Calculated properties

Calculations on wurtzite ZnO (P63mc) with TASK yield a calculated band gap of 2.0 eV. When it is measured, the band gap is 3.35 eV (hexagonal).
With PBEsol, we obtain for Ba2IrPtSe6 (Fm-3m) (at 2 GPa) a calculated band gap of 0.0 eV.